First-principles data

| Crystal | Symmetry | System | Functional | ²⁷Al nuclear quadrupole coupling constant (NQCC) [MHz] | ∫(ρ↑ − ρ↓) dV over the atom's Voronoi cell [electrons] |
|---|---|---|---|---|---|
| wurtzite AlN | - | $\mathrm{N_{i}}$–$\mathrm{H_{i}}$ complex, charge +1, spin 1/2, about C1 symmetry, nucleus: Al with 4 N at 1.85 to 1.87 Å, 1.85 Å from the atom with the most spin | PBEsol on HSE06 geometries | 6.37 | 0.001 |
| θ-Al2O3 | C2/m | vacancy of Al, charge -2, spin 1/2, on the Al site with 4 O at a mean 1.77 Å, about Cs symmetry, nucleus: Al with 6 O at 1.80 to 2.09 Å, part of the defect, 6.34 Å from the atom with the most spin | PBEsol on HSE06 geometries | -11.6 | 0.000 |